First-principles data

melt-quenched amorphous Hf–O–N (33.9 at.% Hf, 62.8 at.% O and 3.3 at.% N); r²SCAN+rVV10 (remark: a learned potential made the glass); density (d) 9.719 g/cm^3; Young's modulus E 156 GPa; ⟨CN_cation⟩ 6.50; avg. bond length 2.114 angstrom; ΔEf -3.62 eV/atom
melt-quenched amorphous La–Nb–Si–Bi–O (18 at.% La, 6.8 at.% Nb, 6.1 at.% Si, 5 at.% Bi and 64 at.% O); r²SCAN+rVV10 (remark: a learned potential made the glass); density (d) 5.852 g/cm^3; Young's modulus E 71.3 GPa; ⟨CN_cation⟩ 6.00; avg. bond length 2.278 angstrom; ΔEf -3.18 eV/atom
amorphous Si oxynitride with 45% N; r²SCAN+rVV10 (remark: a learned potential made the glass); density (d) 2.636 g/cm^3; Young's modulus E 146 GPa; ⟨CN_cation⟩ 3.99; avg. bond length 1.689 angstrom; ΔEf -1.97 eV/atom
melt-quenched amorphous GeAsTeSe (atomic ratio Ge:As:Te:Se = 8:28:40:24); r²SCAN+rVV10 (remark: a learned potential made the glass); density (d) 5.007 g/cm^3; Young's modulus E 18.0 GPa; mean coordination number ⟨r⟩ 2.48; avg. bond length 2.566 angstrom; ΔEf 0.0258 eV/atom
melt-quenched amorphous GeTeSe (atomic ratio Ge:Te:Se = 25:55:20); r²SCAN with HSE06's shift (remark: a learned potential made the glass); refractive index (1550 nm) 3.767
melt-quenched amorphous Si–B–O–N (27.1 at.% Si, 8.5 at.% B, 59.2 at.% O and 5.2 at.% N); r²SCAN with HSE06's shift (remark: a learned potential made the glass); calculated Tauc band gap 6.87 eV; refractive index (633 nm) 1.485
melt-quenched amorphous SiTeSe (atomic ratio Si:Te:Se = 6:22:72); r2SCAN (remark: a learned potential made the glass); dielectric constant κ (static) 12.7
melt-quenched amorphous AgSiS (atomic ratio Ag:Si:S = 14:27:59); r²SCAN with HSE06's shift (remark: a learned potential made the glass); refractive index (1550 nm) 2.166